Computed values

Task: estimate the LDA on r2SCAN+rVV10 geometries result for a zero-bias MIM junction of FE HfO$_2$(001) (Pca2_1) with Mo(110) on both sides (8 cation planes thick, bcc Mo strained to fit the film, abrupt single-domain model, polarization counted from cubic fluorite, with 1/2 H added for each outermost cation at its top interface, polarized toward the top interface) (remark: the same calculation in HSE06 missed its lab check).
Answer: electron barrier Φ$_e$ at the interface with negative bound polarization charge 1.57 eV, E$_C$ − E$_F$ at the interface that the polarisation points towards 1.88 eV, p-type Schottky barrier with polarisation pointing away from the interface 2.74 eV and hole Schottky barrier height with polarization pointing toward the interface 2.43 eV

Task: estimate the r2SCAN ΔSCF on r2SCAN+rVV10 geometries result for a C atom (in C9H9O3Ru; bonded to 2 H, C and Ru; C-C 1.43 Å, C-Ru 2.18 Å) of the adsorbed product of the step Ru(dmbd)(CO)3 → C9H9O3Ru* + H* (Ru(dmbd)(CO)3 dissociates at a C-H bond of one of the diene's methyls; dmbd = 2,3-dimethylbutadiene) on p(2×2)-O/Pt(111) (0.25 ML, fcc hollow) (0.94 nm⁻² coverage) (remark: its lab check passed, but had no case like this; the program warned about the relaxation's electronic state; the product may have lower forms).
Answer: E$_B$(C 1s) (E$_F$ = 0, calibrated to one experimental line) 283.76 eV

Task: estimate the r2SCAN with semicore states result for an O atom (bonded to 2 In and 2 Zn at 1.89 to 2.58 Å) in amorphous indium zinc oxide with an atomic In:Zn ratio of 1:1 (defect-free, melt-quenched sample 7) (remark: such values missed their lab check; a learned potential made the glass; the sign means little, as η is near 1).
Answer: ¹⁷O quadrupolar coupling constant C_Q -2.16 MHz

Q: What does r2SCAN+rVV10 + transition-state theory with a kT/h prefactor give for the Ge_2Si≡Ge• defect near the interface of SiO$_2$ on unstrained Si$_{0.25}$Ge$_{0.75}$(001) (0.5 Å into the Si0.25Ge0.75 from interface 2, total charge 0, reaction: Ge-H + H′2 → Ge-H′ + HH′) (remark: one path at one site in one model; the same calculation in HSE06 missed its lab check)?
A: The base-10 logarithm of the zero-point-corrected forward rate in s⁻¹ at 125 °C is -23.4, the base-10 logarithm of the zero-point-corrected forward rate in s⁻¹ at 400 °C is -8.4, the log10 of the reverse-reaction rate per second with zero-point vibrational energy correction, 125 °C is -14.0 and the log10 of the reverse-reaction rate per second with zero-point vibrational energy correction, 400 °C is -2.8.

Task: estimate the r2SCAN+rVV10 result for a C atom (in C14H18Ru; bonded to 3 C) of reacted Ru(EtCp)2 (rearranged) on pristine ruthenium (0001) substrate (0.99 nm⁻² coverage) (remark: other products may be lower).
Answer: length of the shortest carbon–carbon bond 1.43 angstrom, longest C-C bond distance 1.50 angstrom and vertical offset Δz from the highest non-H atom of the pre-adsorption surface 2.4 angstrom

Task: estimate the r²SCAN result for Pt_Zr at the (0001) I2 stacking fault in Zr (P6$_3$/mmc) (remark: this method missed its lab check).
Answer: change in fault energy per 1% of sites, estimated for a dilute random solid solution -12.6 mJ/m²

Q: What does LAK on r2SCAN geometries give for the 48 Ga atoms in amorphous In-Ga oxide (In:Ga = 1:2) (defect-free, quenched sample 3) (remark: such values missed their lab check; a learned potential made the glass)?
A: The overall mean magnitude of the ⁷¹Ga NMR quadrupolar coupling C_Q is 17.1 MHz, the mean absolute ⁷¹Ga C_Q of the 26 GaO4 sites is 17.5 MHz, the mean absolute ⁷¹Ga C_Q of the 18 GaO5 sites is 17.6 MHz and the mean absolute ⁷¹Ga C_Q of the 4 GaO6 sites is 12.1 MHz.

Q: What does RPBE on r2SCAN geometries give for a tungsten substitutional in Au (Fm$\bar{3}$m) (remark: not checked against measurements)?
A: The dissolution energy of W, referenced to bulk W is 2.19 eV.

Task: estimate the HSE06 ΔSCF on r2SCAN geometries result for the germanium–hydrogen complex ($\mathrm{Ge_{La}}$–$\mathrm{H_{i}}$) in hexagonal La$_2$O$_3$ (P$\bar{3}$m1) (charge +2, atom: O with 1 H at 0.98 Å, 5 La at 2.55 to 2.86 Å and 1 O at 2.80 Å, 1.0 Å from the defect) (remark: such values missed their lab check).
Answer: ΔE$_B$(O 1s) relative to the same site in the perfect lattice 2.67 eV and O 1s BE shift referenced to the mean over O sites in the pristine host 2.40 eV

Q: What does rev-vdW-DF2 give for the reaction CH3OH* → CH3O* + H* on Mo(321) precovered with 3.0 (CH3)3CN per nm² (1.67 nm² cell) (remark: this method missed its lab check on clean surfaces' barriers; the layer has a lower arrangement that the search missed; the search may have missed a lower arrangement of the layer; any barrier to entering the layer is left out)?
A: The transition-state energy relative to the gas-phase reactant is -0.53 eV.

Q: What does r²SCAN give for Ge_i in amorphous Ta$_2$O$_5$ (Fermi level in the centre of the gap) (remark: not checked against measurements; a learned potential made the glass)?
A: The preferred charge state is 4 e.

Task: estimate the PBEsol on HSE06 geometries result for Nb on Hf's site next to S on O's site in monoclinic HfO2 (P21/c) (charge 0, spin 1/2, on the O site with 3 Hf at a mean 2.08 Å, about C1 symmetry, nucleus: Nb with 6 O at 2.09 to 2.23 Å and 1 S at 2.31 Å, part of the defect and with the most spin) (remark: not checked against measurements).
Answer: C$_Q$(⁹³Nb) 82.7 MHz

Task: estimate the HSE06 on r2SCAN geometries result for an O atom (bonded to 3 Ga; 3.88 Å from the defect) at an O vacancy (charge +2; the missing O was bonded to 3 Ga; nearest metals Ga at 2.3 Å, Ga at 2.3 Å, Ga at 2.9 Å, Ga at 3.0 Å and Zn at 3.3 Å) in amorphous Ga-Zn oxide (Ga:Zn = 5:1) (remark: such values missed their lab check; a learned potential made the glass; includes a lasting rearrangement of the glass).
Answer: ¹⁷O quadrupolar coupling constant C_Q 4.76 MHz

Q: What does r2SCAN+rVV10 with PBEsol's Born charges and ε∞ give for perovskite SrHfO$_3$ with 1 In and 1 Nb both substituting for Hf per 8 formula units (lowest-energy arrangement found, stress-free relaxation, SG P$\bar{1}$, pseudocubic axes chosen so a ≤ b ≤ c, single domain at 0 K with strain fixed) (remark: not checked against measurements)?
A: The large-signal permittivity along a over ±1 MV/cm is 34.6, the electric-field-induced polarisation in the a direction at 1 MV/cm is 2.98 μC/cm² and the energy-storage density W at E = 1 MV/cm (E ∥ a) is 1.48 J/cm³.

Task: estimate the r²SCAN result for an In atom (with a share of the trapped electrons; neighbours O at 2.15, 2.26 and 2.31 Å; nearest metal Ga at 2.86 Å; 1.5 Å from the defect) at an O vacancy (charge 0; the missing O was bonded to 1 In and 2 Ga; nearest metals In at 1.5 Å, Ga at 1.9 Å, In at 3.2 Å, Ga at 3.2 Å and Ga at 3.4 Å) in amorphous indium gallium oxide with an atomic In:Ga ratio of 2:1 (remark: not checked against measurements; a learned potential made the glass; includes a lasting rearrangement of the glass; with the core hole its sign may differ).
Answer: initial-state In 1s binding energy relative to the average for indium in the defect-free film 0.42 eV and initial-state indium 1s core-electron binding energy minus that of the same atom without the defect 0.04 eV

Task: estimate the HSE result for a Ga dangling bond (backed by two As and one O) with added Cl near the interface of Al2O3 on Ga-terminated GaAs(001) (0.7 Å deep in GaAs, from interface 1 at its cation-terminated top (001) face bordering Al$_2$O$_3$) (remark: one site in one model; the site was built around H, so may be tight; a lower structure may be missing; the passivant also bonds to other atoms; not checked against measurements).
Answer: reaction energy ΔE of passivation by atom exchange with Cl$_2$ molecules, for a Fermi level in the middle of the GaAs band gap (ΔE < 0 if exothermic) -1.67 eV and ΔE$_r$ of passivation by HCl releasing 1/2 H$_2$ (ΔE$_r$ < 0 exothermic), E$_F$ = midgap of GaAs -0.69 eV